{"compound": "Ti2CsCl7", "space_group": "P2/c, no. 13", "method": "r2SCAN+U+rVV10", "cV(298 K) [kJ/(kg K)]": 0.485}
{"compound": "PdAgF4", "space_group": "C2/m, no. 12", "system": "at 300 K", "method": "DFT-r2SCAN", "phonon thermal conductivity (κph) [W m⁻¹ K⁻¹]": 2.1, "κL (isotopically pure) [W m⁻¹ K⁻¹]": 2.1, "phonon thermal conductivity κph in grains of size 100 nm [W m⁻¹ K⁻¹]": 2.0, "lattice thermal diffusivity αL [mm²/s]": 0.86, "CV/V [MJ/(m³ K)]": 2.49, "heat-capacity-weighted phonon–phonon linewidth in per cent of frequency": 7.2}
{"compound": "Ga3Co2Ca", "space_group": "Cmcm, no. 63", "method": "DFT-r2SCAN", "pressure coefficient dω/dp of the highest optical phonon [cm-1/GPa]": 5.9, "mode Grüneisen parameter of the highest-frequency phonon": 1.81, "γ_min for phonon modes with ω ≥ 50 cm-1": 0.3, "incompressibility [GPa]": 91}
{"compound": "Gd3Au3Bi4", "space_group": "I-43d", "system": "at 600 K", "method": "r2SCAN+rVV10", "frequency ω at which the normalized cumulative κL reaches 50% [cm⁻¹]": 22, "frequency ω at which the normalized cumulative κL reaches 90% [cm⁻¹]": 57}
{"compound": "ordered Mg0.2Zn0.8O", "space_group": "P3m1, no. 156", "system": "holes", "method": "r2SCAN with spin–orbit coupling", "Seebeck coefficient S at T = 900 K and doping concentration 1e+18 cm⁻³ [uV/K]": 754, "Seebeck coefficient S at T = 900 K and doping concentration 1e+19 cm⁻³ [uV/K]": 557, "Seebeck coefficient S at T = 900 K and doping concentration 1e+20 cm⁻³ [uV/K]": 362, "Seebeck coefficient S at T = 900 K and doping concentration 1e+21 cm⁻³ [uV/K]": 188}
{"compound": "GdLiO2", "space_group": "Pnma, no. 62", "method": "DFT-r2SCAN", "cV(298 K) [kJ/(kg K)]": 0.406}
{"compound": "ZnGaAlTe4", "space_group": "I-4", "method": "r2SCAN+rVV10", "average on-site force constant of Zn [N/m]": 82, "average on-site force constant of Ga [N/m]": 127, "average on-site force constant of Al [N/m]": 137, "average on-site force constant of Te [N/m]": 114}
{"compound": "AgIn3P2Se2", "space_group": "P-4m2", "system": "at 300 K", "method": "r2SCAN+rVV10", "frequency ω at which the normalized cumulative κL reaches 50% [cm⁻¹]": 59, "frequency ω at which the normalized cumulative κL reaches 90% [cm⁻¹]": 108}
{"compound": "ZnBaPF", "space_group": "P4/nmm, no. 129", "method": "HSE06 with spin–orbit coupling", "undoped electrical conductivity over relaxation time along the a axis at 600 K [×10¹⁸ per Ω m s]": 0.00012, "undoped electrical conductivity over relaxation time along the a axis at 900 K [×10¹⁸ per Ω m s]": 0.0097, "conductivity-to-relaxation-time ratio (undoped, c direction, 600 K) [×10¹⁸ per Ω m s]": 5.6e-06, "conductivity-to-relaxation-time ratio (undoped, c direction, 900 K) [×10¹⁸ per Ω m s]": 0.00035}
{"compound": "Ga2Ca5As6", "space_group": "Pbam, no. 55", "system": "electrons", "method": "HSE06 with spin–orbit coupling", "Seebeck coefficient S at T = 300 K and doping concentration 1e+18 cm⁻³ [uV/K]": -430, "Seebeck coefficient S at T = 300 K and doping concentration 1e+19 cm⁻³ [uV/K]": -242, "Seebeck coefficient S at T = 300 K and doping concentration 1e+20 cm⁻³ [uV/K]": -96, "Seebeck coefficient S at T = 300 K and doping concentration 1e+21 cm⁻³ [uV/K]": -13}
{"compound": "ordered Mg0.25Cd0.75S", "space_group": "P-43m, no. 215", "method": "r2SCAN and r2SCAN+rVV10", "remark": "signs depend on the cell's orientation", "purely electronic Pockels coefficient r41 [pm/V]": -1.53}
{"compound": "SnHfO4", "space_group": "I4_1/a, no. 88", "method": "DFT-r2SCAN", "remark": "has imaginary modes", "optical permittivity ε_opt": 4.62, "index of refraction": 2.15, "n_max − n_min": 0.085, "reflectivity below the band gap": 0.133, "electronic contribution to the polarizability [Å³ per formula unit]": 8.86, "highest polar LO phonon frequency [cm⁻¹]": 737}
{"compound": "CuY3GeS7", "space_group": "P6_3, no. 173", "method": "DFT-r2SCAN", "valence band edge slope dE_v/dT at 300 K with fixed lattice parameters [meV/K]": 0.26, "shift of the valence band top due to zero-point vibrations in a fixed cell [meV]": 68, "VBM renormalization at 300 K without thermal expansion [meV]": 115}
{"compound": "LuAuGe", "space_group": "P63mc", "system": "electrons", "method": "r2SCAN with spin–orbit coupling", "remark": "The undoped crystal's own electrons and holes change the coefficient by 10 μV/K or more up to 10²¹ per cm³ at 300 K, up to 10²¹ at 600 K and up to 10²¹ at 900 K, and the second set's often at heavier doping and lower temperature too. Those values hang on the overlap, and on giving electrons and holes the same relaxation time. r2SCAN can close a real gap", "maximum power factor divided by relaxation time at 300 K [×10¹⁰ W/(m K² s)]": 26, "maximum power factor divided by relaxation time at 600 K [×10¹⁰ W/(m K² s)]": 53, "maximum power factor divided by relaxation time at 900 K [×10¹⁰ W/(m K² s)]": 59}
{"compound": "hexagonal La2O3", "space_group": "P-3m1, no. 164", "system": "holes", "method": "PBEsol on HSE06 bands with spin–orbit coupling", "remark": "Along at least one direction, the mobility isn't converged; At their thermal speed the carriers would travel less than 0.5 nm between collisions, so transport in bands, which the calculation assumes, doesn't hold", "drift mobility along the a axis at 300 K [cm²/(V s)]": 1.7, "carrier drift mobility in the c direction at 300 K [cm²/(V s)]": 6.4}
{"compound": "AgP15", "space_group": "P-1, no. 2", "method": "r2SCAN+rVV10", "remark": "without LO-TO splitting", "maximum zone-center phonon frequency (no LO-TO splitting) [cm⁻¹]": 475}
{"compound": "Mg2ZnTeO6", "space_group": "R3", "system": "at 300 K", "method": "DFT-r2SCAN", "phonon thermal conductivity (κph) [W m⁻¹ K⁻¹]": 7.1, "κL (isotopically pure) [W m⁻¹ K⁻¹]": 7.2, "phonon thermal conductivity κph in grains of size 100 nm [W m⁻¹ K⁻¹]": 4.2, "lattice thermal diffusivity αL [mm²/s]": 2.5, "CV/V [MJ/(m³ K)]": 2.86, "heat-capacity-weighted phonon–phonon linewidth in per cent of frequency": 1.6}
{"compound": "Ir2HfAl", "space_group": "I4/mmm", "method": "DFT-r2SCAN", "energy of the highest-frequency phonon mode [meV]": 42}
{"compound": "Ba3Ga2O6", "space_group": "I4/mmm", "method": "DFT-r2SCAN", "theoretical Eg (direct) [eV]": 1.96}
{"compound": "CuBiOSe", "space_group": "P4/nmm, no. 129", "method": "r2SCAN with spin–orbit coupling", "remark": "The undoped crystal's own electrons and holes change the coefficient by 10 μV/K or more up to 10¹⁸ per cm³ at 300 K, up to 10²⁰ at 600 K and up to 10²⁰ at 900 K, and the second set's often at heavier doping and lower temperature too. Those values, of which some even have their sign reversed, hang on the gap, and on giving electrons and holes the same relaxation time. r2SCAN usually makes a gap too narrow. HSE06 gives these bands a gap of 0.72 eV", "undoped Seebeck coefficient at 300 K [uV/K]": -173, "undoped Seebeck coefficient at 600 K [uV/K]": -114, "undoped Seebeck coefficient at 900 K [uV/K]": -115}
{"compound": "SnHfSr2O6", "space_group": "P2_1/c, no. 14", "system": "at 600 K", "method": "DFT-r2SCAN", "median heat-carrier MFP [nm]": 13, "median speed of heat-carrying phonons [km s⁻¹]": 3.0, "median relaxation time τ of the heat carriers [ps]": 3.8}
{"compound": "PtSr2N2", "space_group": "I4/mmm, no. 139", "system": "at 300 K", "method": "DFT-r2SCAN", "phonon thermal conductivity (κph) [W m⁻¹ K⁻¹]": 7.7, "κL (isotopically pure) [W m⁻¹ K⁻¹]": 7.8, "phonon thermal conductivity κph in grains of size 100 nm [W m⁻¹ K⁻¹]": 5.3, "lattice thermal diffusivity αL [mm²/s]": 4.1, "CV/V [MJ/(m³ K)]": 1.89, "heat-capacity-weighted phonon–phonon linewidth in per cent of frequency": 1.3}
{"compound": "Ce2SiO4Te", "space_group": "Pbcm", "method": "r2SCAN+U", "rms displacement of Ce along the a axis at 298 K [angstrom]": 0.073, "root-mean-square displacement of cerium atoms along b at 298 K [angstrom]": 0.084, "√⟨u_c²⟩ of Ce at 298 K [angstrom]": 0.085, "rms displacement of Si along the a axis at 298 K [angstrom]": 0.063, "root-mean-square displacement of silicon atoms along b at 298 K [angstrom]": 0.071, "√⟨u_c²⟩ of Si at 298 K [angstrom]": 0.066}
{"compound": "TiDyO3Cl", "space_group": "C2/m, no. 12", "system": "holes", "method": "DFT-HSE06", "Seebeck coefficient S at T = 900 K and doping concentration 1e+18 cm⁻³ [uV/K]": 813, "Seebeck coefficient S at T = 900 K and doping concentration 1e+19 cm⁻³ [uV/K]": 615, "Seebeck coefficient S at T = 900 K and doping concentration 1e+20 cm⁻³ [uV/K]": 417, "Seebeck coefficient S at T = 900 K and doping concentration 1e+21 cm⁻³ [uV/K]": 221}
{"compound": "Ru2NiSr6O12", "space_group": "C2/m, no. 12", "system": "at 600 K", "method": "r2SCAN+U", "phonon frequency below which 50% of the heat is carried for a grain size of 100 nm [cm⁻¹]": 66, "phonon frequency below which 90% of the heat is carried for a grain size of 100 nm [cm⁻¹]": 383}
{"compound": "CaZnO2", "space_group": "Pna21", "method": "DFT-r2SCAN", "remark": "without LO-TO splitting", "maximum zone-center phonon frequency (no LO-TO splitting) [cm⁻¹]": 563}
{"compound": "ordered Sr0.25Ca0.75Se", "space_group": "Cmmm, no. 65", "method": "r2SCAN+rVV10", "one-dimensional rms displacement of Sr atoms at 298 K [angstrom]": 0.090, "one-dimensional rms displacement of Ca atoms at 298 K [angstrom]": 0.096, "one-dimensional rms displacement of Se atoms at 298 K [angstrom]": 0.091}
{"compound": "Co2MnSe4", "space_group": "Fd-3m", "method": "r2SCAN and HSE06", "frequency ω of the strongest infrared-active mode [cm⁻¹]": 231, "intensity of the strongest IR band [km/mol]": 104, "infrared intensity sum [km/mol]": 212, "highest polar LO phonon frequency [cm⁻¹]": 286}
{"compound": "beta-ZnC2O4", "method": "DFT-r2SCAN", "NN C–O separation [angstrom]": 1.25, "NN Zn–O separation [angstrom]": 1.98}
{"compound": "SrSnP2O8", "space_group": "C2/c, no. 15", "system": "at 600 K", "method": "DFT-r2SCAN", "frequency ω at which the normalized cumulative κL reaches 50% [cm⁻¹]": 58, "frequency ω at which the normalized cumulative κL reaches 90% [cm⁻¹]": 338}
{"compound": "Er2Be2GeO7", "space_group": "P-421m", "method": "DFT-r2SCAN", "√⟨u_c²⟩ of O at 298 K [angstrom]": 0.069, "square root of the mean-square displacement (MSD) of O along an axis normal to c at 298 K [angstrom]": 0.077}
{"compound": "GaCdAgTe3", "space_group": "Cm, no. 8", "method": "r2SCAN+rVV10", "average phonon frequency [cm⁻¹]": 110, "equivalent Debye temperature for the first phonon frequency moment [K]": 212, "widest phononic band gap [cm⁻¹]": 8, "E_ZPE [meV per atom]": 20.5, "cV(298 K) [kJ/(kg K)]": 0.216}